Calculated properties

compound	system	theory	remark	result
one In atom filling a single Ni vacancy 4.0 Å beneath the Ni/Si-terminated (111) facet of NiSi	axes b < a < c	r2SCAN+rVV10 on rescaled rev-vdW-DF2 geometries	the same calculation in rev-vdW-DF2 missed its lab check on pure metals; metastable, as a structure with a displaced host atom lies over 1 eV lower	E_f(In_Ni) vs. InH₃(g) − 3/2 H₂(g) and FM solid Ni 1.64 eV
substitutional Co at a lattice site 0.7 Å below the stepped Ir(211) surface	-	RPBE on rescaled rev-vdW-DF2 geometries	the same calculation in rev-vdW-DF2 missed its lab check on pure metals	E_sub (Co replacing Ir, vs. solid Ir and FM solid Co) 0.05 eV; segregation energy E_seg with respect to the same type of site at a depth of 4.6 Å (negative if this site is favoured) -0.06 eV
Ir substituting for one Si atom in the topmost atomic layer of Si-terminated C54 TiSi₂(111)	axes a < b < c	rev-vdW-DF2	this method missed its lab check on pure metals; the clean surface is partly reconstructed	substitution energy E_sub (Ir on the Si site, elemental solid reference states) 0.75 eV; segregation energy E_seg with respect to the same type of site at a depth of 4.4 Å (negative if this site is favoured) 0.16 eV
Mo-doped Rh(110) (one substitutional dopant, site 1.2 Å below the surface)	-	BEEF-vdW on rescaled rev-vdW-DF2 geometries	the same calculation in rev-vdW-DF2 missed its lab check on pure metals	substitution energy E_sub (Mo on the Rh site, elemental solid reference states) -1.08 eV; segregation energy E_seg with respect to the same type of site at a depth of 5.2 Å (negative if this site is favoured) -0.11 eV
Ni in place of one Rh atom 3.3 Å below the Si-terminated MnP-type RhSi(011) surface	axes b < a < c	rev-vdW-DF2	this method missed its lab check on pure metals	E_sub (Ni replacing Rh, vs. solid Rh and FM solid Ni) 0.59 eV
one gallium atom incorporated on the silicon sublattice of CoSi at 0.6 Å below the Co/Si-terminated (100) face	-	r2SCAN+rVV10 on rescaled rev-vdW-DF2 geometries	the same calculation in rev-vdW-DF2 missed its lab check on pure metals; the slab may have a lower magnetic state; the clean slab may be magnetic	E_form(Ga_Si) with respect to GaH₃(g) − 3/2 H₂(g) and solid Si -1.01 eV
Cl in place of one Mo atom 3.0 Å below the Mo(100) surface	-	r2SCAN+rVV10 on rescaled rev-vdW-DF2 geometries	the same calculation in rev-vdW-DF2 missed its lab check on pure metals	E_sub (Cl from HCl(g) − ½H₂(g), Mo to Mo(s)) 3.77 eV; segregation energy E_seg with respect to the same type of site at a depth of 4.6 Å (negative if this site is favoured) -0.72 eV
I in place of one Nb atom 0.7 Å below the Si-terminated NbSi2(10-12) surface	I relaxes off the site	RPBE on rescaled rev-vdW-DF2 geometries	the same calculation in rev-vdW-DF2 missed its lab check on pure metals; a host atom moved far off its site	E_sub (I from HI(g) − ½H₂(g), Nb to Nb(s)) 0.96 eV
Na on Ru's site in amorphous Ru50Ta50	mean over sites	r2SCAN	not checked against measurements; a learned potential made the glass; only 2 sites gave a value	substitutional defect formation energy (bulk Na and bulk Ru reservoirs) 3.22 eV
F substituting for one Si atom at a depth of 5.6 Å in Si-terminated ZrSi₂(021)	axes c < a < b	rev-vdW-DF2	this method missed its lab check on pure metals	E_sub (F from HF(g) − ½H₂(g), Si to Si(s)) 1.19 eV
substitutional I at the Ta site 0.8 Å below the Si-terminated TaSi₂(101̄2) surface	I relaxes off the site	rev-vdW-DF2	this method missed its lab check on pure metals; a host atom moved far off its site	E_sub (I from HI(g) − ½H₂(g), Ta to Ta(s)) 0.54 eV
substitutional Rh on the Ta site in amorphous Ir₄₅Ta₅₅	mean over sites	RPBE on r2SCAN geometries	not checked against measurements; a learned potential made the glass; only 2 sites gave a value	substitutional defect formation energy (bulk Rh and bulk Ta reservoirs) -0.38 eV
Si substituting for one Co atom at a depth of 3.8 Å in Co/Si-terminated CoSi₂(110)	-	rev-vdW-DF2	this method missed its lab check on pure metals	substitution energy ΔE_sub (Si source: solid Si, Co sink: bulk ferromagnetic Co) 1.98 eV
substitutional Pt at the Mo site 1.5 Å below the Si-terminated Mo₃Si(110) surface	Pt relaxes off the site	BEEF-vdW on rescaled rev-vdW-DF2 geometries	the same calculation in rev-vdW-DF2 missed its lab check on pure metals	substitution energy E_sub (Pt on the Mo site, elemental solid reference states) 0.24 eV; segregation energy E_seg with respect to the same type of site at a depth of 4.1 Å (negative if this site is favoured) -0.89 eV
one tungsten atom incorporated on the titanium sublattice of Ti₅Si₃ at 3.8 Å below the Si/Ti-terminated (0001) face	-	RPBE on rescaled rev-vdW-DF2 geometries	the same calculation in rev-vdW-DF2 missed its lab check on pure metals; not fully relaxed	substitution energy E_sub (W on the Ti site, elemental solid reference states) 0.51 eV
Cl in place of one Cu atom 1.8 Å below the Cu(100) surface	-	rev-vdW-DF2	this method missed its lab check on pure metals; metastable, as the impurity lies over 1 eV lower away from the site	E_sub (Cl from HCl(g) − ½H₂(g), Cu to Cu(s)) 2.17 eV; segregation energy E_seg with respect to the same type of site at a depth of 5.4 Å (negative if this site is favoured) 0.08 eV
substitutional Zn atom in the top layer of W(110)	-	BEEF-vdW on rescaled rev-vdW-DF2 geometries	the same calculation in rev-vdW-DF2 missed its lab check on pure metals	substitution energy E_sub (Zn on the W site, elemental solid reference states) -0.22 eV; segregation energy E_seg with respect to the same type of site at a depth of 4.4 Å (negative if this site is favoured) -1.42 eV
substitutional C at the Ru site 4.3 Å below the Al-terminated RuAl(100) surface	C relaxes off the site	rev-vdW-DF2	this method missed its lab check on pure metals	energy cost of replacing one ruthenium atom by carbon, relative to gaseous CH₄ less 2 H₂ and to solid ruthenium 3.86 eV
ferromagnetic Ni(111) slab with one S-for-Ni substitution 2.0 Å below the surface	-	rev-vdW-DF2	this method missed its lab check on pure metals	ΔE_subst with H₂S(g) → S + H₂(g) as the S source and ferromagnetic Ni(s) as the Ni sink 0.32 eV; segregation energy E_seg with respect to the same type of site at a depth of 4.0 Å (negative if this site is favoured) 0.03 eV
Ti in place of one Co atom in the top plane of the ferromagnetic Co(0001) surface	-	r2SCAN+rVV10 on rescaled rev-vdW-DF2 geometries	the same calculation in rev-vdW-DF2 missed its lab check on pure metals	substitution energy ΔE_sub (Ti source: solid Ti, Co sink: bulk ferromagnetic Co) -0.39 eV; segregation energy E_seg with respect to the same type of site at a depth of 4.0 Å (negative if this site is favoured) -0.13 eV
one fluorine atom incorporated on the titanium sublattice of TiSi at 0.8 Å below the Si/Ti-terminated (210) face	axes b < c < a, F relaxes off the site	r2SCAN+rVV10 on rescaled rev-vdW-DF2 geometries	the same calculation in rev-vdW-DF2 missed its lab check on pure metals; metastable, as the impurity lies lower away from the site	E_sub (F from HF(g) − ½H₂(g), Ti to Ti(s)) 2.36 eV; segregation energy E_seg with respect to the same type of site at a depth of 5.1 Å (negative if this site is favoured) -1.77 eV
Al-doped Ru(0001) (one substitutional dopant, site 2.1 Å below the surface)	-	RPBE on rescaled rev-vdW-DF2 geometries	the same calculation in rev-vdW-DF2 missed its lab check on pure metals	substitution energy E_sub (Al on the Ru site, elemental solid reference states) -0.87 eV; segregation energy E_seg with respect to the same type of site at a depth of 4.2 Å (negative if this site is favoured) -0.23 eV
Cu in place of one Mo atom 1.1 Å below the Si-terminated tetragonal MoSi2(112) surface	-	BEEF-vdW on rescaled rev-vdW-DF2 geometries	the same calculation in rev-vdW-DF2 missed its lab check on pure metals; metastable, as a structure with a displaced host atom lies lower	substitution energy E_sub (Cu on the Mo site, elemental solid reference states) 2.37 eV; segregation energy E_seg with respect to the same type of site at a depth of 5.0 Å (negative if this site is favoured) -0.58 eV
substitutional B atom in the top layer of Pt(111)	B relaxes off the site	BEEF-vdW on rescaled rev-vdW-DF2 geometries	the same calculation in rev-vdW-DF2 missed its lab check on pure metals	E_form(B_Pt) with respect to BH₃(g) − 3/2 H₂(g) and solid Pt -1.02 eV; segregation energy E_seg with respect to the same type of site at a depth of 4.6 Å (negative if this site is favoured) -0.12 eV